Computed values

Q: What does DFT (r2SCAN) give for a (0001) slab of V₄Mo (space group R3̄m) (13.0 Å film)?
A: The avg. NN distance r_NN is 2.492 Å, the film thickness (nucleus to nucleus) is 11.59 Å and the minimum nearest-neighbour distance is 2.348 Å.

Q: What does DFT (r2SCAN) give for a (001) slab of ZnSi₂O₅ (space group Cmcm) (4.9 Å film)?
A: The avg. NN distance r_NN is 1.665 Å, the film thickness (nucleus to nucleus) is 4.062 Å and the minimum nearest-neighbour distance is 1.565 Å.

Q: What does DFT (r2SCAN) give for the (110) surface of CoV (space group Pm-3m) (12.1 Å film) (remark: doubtful)?
A: The avg. NN distance r_NN is 2.461 Å, the film thickness (nucleus to nucleus) is 10.26 Å and the minimum nearest-neighbour distance is 2.404 Å.

Task: estimate the DFT (r2SCAN) result for a (110) slab of Cu₃BiS₄ (space group Pmn2₁) (9.9 Å film).
Answer: avg. NN distance r_NN 2.269 Å, film thickness (nucleus to nucleus) 9.507 Å and minimum nearest-neighbour distance 2.155 Å